[PBEsol] Pb5Se7Sn2 (space group P-1, No. 2), bismuth-for-tin substitution, sublattice concentration 1/4: calculated gap between filled and empty levels = 0.000 eV
[PBEsol] tetragonal spinel Cu2GeO4, phosphorus-for-oxygen substitution, sublattice concentration 1/16 (remark: doubtful: it relaxed to a cell whose proportions differ from the given one's by over 8%): calculated gap between filled and empty levels = 0.000 eV
[HSE06] antifluorite dimagnesium silicide, selenium-for-magnesium substitution, sublattice concentration 1/16: calculated gap between filled and empty levels = 0.113 eV
[TPSSh] melilite-type CuO7Si2Sr2, nitrogen-for-oxygen substitution (site 1 of 3), N doping level: 7.14%: calculated gap between filled and empty levels = 1.355 eV, net spin moment of the cell = 3 μB, largest spin moment on one atom = 0.726 μB
[rev-vdW-DF2] AlBIn2Sb4 (space group Pmm2, No. 25), tin-for-indium substitution, sublattice concentration 1/8: calculated gap between filled and empty levels = 0.000 eV
[PBEsol] Sc4InAlN6 (space group P3m1), P substituting for N (site 1 of 6), 1 in 24: calculated gap between filled and empty levels = 0.155 eV
[HSE06] As3In4Sb (space group Pmm2, No. 25): calculated gap between filled and empty levels = 0.178 eV
[B1WC] AsB5P2Sb2 (space group R3m, No. 160), tin-for-antimony substitution (site 2 of 2), sublattice concentration 1/6: calculated gap between filled and empty levels = 0.000 eV
[LDA] Ge2Si (space group Cm, No. 8): calculated gap between filled and empty levels = 0.101 eV, calculated widest gap near the Fermi level = 0.242 eV
[SOGGA] In2Al4N5As (space group P3m1): calculated gap between filled and empty levels = 0.000 eV
[PBEsol] 2H-ScCuO2 (space group P63/mmc), Re substituting for Sc, 12.5% Re: calculated gap between filled and empty levels = 0.000 eV
[HSE06] stannite-type CdCu2GeTe4, bismuth-for-cadmium substitution, sublattice concentration 1/4: calculated gap between filled and empty levels = 0.000 eV
[r²SCAN] Y8CGe3Te4 (space group R-3m), neutral Te vacancy (site 2 of 2), 32-atom cell (remark: doubtful: the moment doesn't fit the electron count, so bands are partly filled on this k-mesh): calculated gap between filled and empty levels = 0.000 eV
[HSE06] CSn2Y4 (space group I4/mmm, No. 139), antimony-for-tin substitution, sublattice concentration 1/10: calculated gap between filled and empty levels = 0.000 eV
[PBEsol] NiS4Zr2 (space group Cm, No. 8), neutral zirconium monovacancy (7-fold site), simulation box of 35 atoms (remark: doubtful: it relaxed to a cell whose proportions differ from the given one's by over 8%): calculated gap between filled and empty levels = 0.000 eV
[r²SCAN] AsGa2In4Sb5 (space group P3m1, No. 156), mercury-for-indium substitution (site 2 of 4), sublattice concentration 1/12: calculated gap between filled and empty levels = 0.000 eV